Calculated properties

Q: What does r2SCAN give for Cs2IF in P4/mmm, tetragonal?
A: The density is 3.552 g/cm³, the mean distance to the nearest neighbour is 3.635 Å, the mean distance from F to its 6 nearest neighbours is 3.637 Å and the mean distance from I to its 6 nearest neighbours is 3.637 Å.

Q: What does r2SCAN give for Cs2CdBr in Cmcm, orthorhombic?
A: The density is 3.618 g/cm³, the mean distance to the nearest neighbour is 3.442 Å, the lattice constant a is 5.289 Å, the lattice constant b is 30.39 Å, the lattice constant c is 5.234 Å and the mean distance from Cd to its 2 nearest neighbours is 2.895 Å.

Task: estimate the r2SCAN result for AgHg2GaSe4 in I-42m.
Answer: density 6.837 g/cm³, mean distance to the nearest neighbour 2.517 Å, lattice constant a 6.093 Å, lattice constant c 11.71 Å and mean distance from the Hg site to its 4 nearest neighbours 2.675 Å

Task: estimate the r2SCAN result for In3GaAsP3 in R3m, rhombohedral.
Answer: density 4.827 g/cm³, mean distance to the nearest neighbour 2.495 Å, lattice constant a 4.132 Å, lattice constant c 40.63 Å and mean distance from the P site to its 4 nearest neighbours 2.515 Å

Task: estimate the r2SCAN result for MoW3Ir2Cu2 in C222, orthorhombic.
Answer: density 16.80 g/cm³, mean distance to the nearest neighbour 2.644 Å, lattice constant a 5.288 Å, lattice constant b 8.184 Å, lattice constant c 5.295 Å and mean distance from W to its 12 nearest neighbours 2.730 Å

Task: estimate the rVV10 result for Mo2ZrS3Te3 in P3m1.
Answer: density 5.925 g/cm³, mean distance to the nearest neighbour 2.646 Å, lattice constant a 3.576 Å, lattice constant c 19.29 Å and mean distance from the Mo site to its 6 nearest neighbours 2.639 Å

Task: estimate the r2SCAN result for CaC2-type BaO2 (-3% strain applied along the [100] axis).
Answer: density 5.722 g/cm³, mean distance to the nearest neighbour 1.893 Å, shortest distance from O to its first shell of neighbours 1.492 Å, longest distance from O to its first shell of neighbours 1.492 Å and mean transverse strain 0.905 %
Experiment gives unstrained BaO2 (tetragonal, I4/mmm) a density of 5.43 g/cm³.

Task: estimate the HSE06 result for RbSbO2 in C2/c, monoclinic.
Answer: density 4.549 g/cm³, mean distance to the nearest neighbour 2.183 Å, lattice constant a 8.047 Å, lattice constant c 5.580 Å, β of the conventional cell 123.8 ° and mean distance from the Rb site to its 6 nearest neighbours 3.061 Å

Q: What does r2SCAN give for AgCuIn2SeS3 in P1?
A: The density is 5.061 g/cm³, the mean distance to the nearest neighbour is 2.400 Å, the lattice constant a is 5.728 Å, the lattice constant b is 5.748 Å, the lattice constant c is 6.999 Å and the mean distance from Se to its 4 nearest neighbours is 2.582 Å.

Task: estimate the r2SCAN result for Ag3Ga in Pm-3m.
Answer: density 9.634 g/cm³, mean distance to the nearest neighbour 2.883 Å, lattice constant a 4.077 Å and mean distance from the Ag site to its 12 nearest neighbours 2.883 Å

Task: estimate the r2SCAN result for Cs2KRuH6 in Fm-3m, cubic.
Answer: density 3.861 g/cm³, mean distance to the nearest neighbour 2.123 Å, lattice constant a 8.916 Å and mean distance from the Ru site to its 6 nearest neighbours 1.732 Å

Q: What does r2SCAN give for W2Al in P63/mmc, hexagonal?
A: The density is 14.24 g/cm³, the mean distance to the nearest neighbour is 2.607 Å, the lattice constant a is 4.500 Å, the lattice constant c is 5.249 Å and the mean distance from the W site to its first shell of neighbours is 2.827 Å.